Computed values

| crystal | symmetry | case | method | calculated E_gap [eV] |
|---|---|---|---|---|
| Cd4ZnS4Te | I-4m2 | - | r2SCAN | 0.8 |
| Na6AsPS8 | Pm, monoclinic | - | HSE06 | 3.5 |
| YScCS(11-20) | R3m, rhombohedral | 5.3 Å film | HSE06 | 0.9 |
| SrNiGe2 | Cmcm | - | PBEsol | 0.0 |
| Hf2ZrN | Cmmm, orthorhombic | - | N12 | 0.0 |
| ordered Hf0.5Zr2.5Ru2(110) | P4/mmm, tetragonal | 9.1 Å film | optB88-vdW | 0.0 |
| Mg4ZnCdO6 | C2 | - | HSE06 | 3.5 |
| GaAlN2 | Pna21 | (010) surface, 9.4 Å film | HSE06 | 3.7 |